Within r2SCAN+rVV10, C11H11FN2OS (P-1) is found to have a m_e* at 3° from a of 2.3 m_0 and an electron effective mass at 9° from the b axis of 5.4 m_0.
Within r2SCAN, magnesium nitride chloride (R-3m, rhombohedral) is found to have a conduction-band effective mass parallel to the ab plane of 0.31 m_0 and an electron effective mass along [001] of 0.22 m_0.
Within r2SCAN+rVV10, C20H20S4Sn (I-4) is found to have a conduction-band effective mass parallel to the ab plane of 2.7 m_0 and an electron effective mass along [001] of 3.5 m_0.
Ca3Ga2N4 (C2/c, monoclinic) was studied in r2SCAN, where its electron effective mass m_e* at 14° from c equals 0.25 m_0, its electron effective mass along b equals 0.27 m_0 and its m_n* at 14° to the bc-plane normal equals 0.35 m_0.
Within r2SCAN, Bi4V2O11 (P21/c, monoclinic) is found to have an electron effective mass along b of 1.1 m_0, an electron effective mass m_e* at 14° from the (001) normal of 1.4 m_0 and a m_e* at 14° from a of 1.6 m_0.
CaZnSnF6 (P312, trigonal) was studied in r2SCAN, where its conduction-band effective mass parallel to the ab plane equals 0.77 m_0 and its electron effective mass along [001] equals 0.62 m_0.
Within r2SCAN+rVV10, C14H12CoF2O6 (P21/c, monoclinic) is found to have an electron effective mass along b of 7.0 m_0 and an electron effective mass along [001] of 14 m_0.
NaTmBr4 (P2/m, monoclinic) was studied in r2SCAN+rVV10, where its electron effective mass along b equals 0.35 m_0, its m_n* at 6° to the bc-plane normal equals 7.6 m_0 and its electron effective mass m_e* at 6° from c equals 30 m_0.
Within r2SCAN+rVV10, C18H17FN2O (P-1) is found to have an electron effective mass along a of 3.9 m_0 and an electron effective mass m_e* at 2° from c of 9.0 m_0.
Within r2SCAN+U, NiCoGeO4 (Imma) is found to have an electron effective mass along b of 0.36 m_0, an electron effective mass along a of 0.36 m_0 and an electron effective mass along [001] of 0.37 m_0.
Within r2SCAN, Pb(N3)Cl (P21/m) is found to have a m_e* at 4° from a of 0.37 m_0, an electron effective mass along b of 1.5 m_0 and an electron effective mass m_e* at 4° from the (001) normal of 2.6 m_0.
Within r2SCAN, sodium beta-alumina (R3m, rhombohedral) is found to have a conduction-band effective mass parallel to the ab plane of 0.47 m_0 and an electron effective mass along [001] of 0.45 m_0.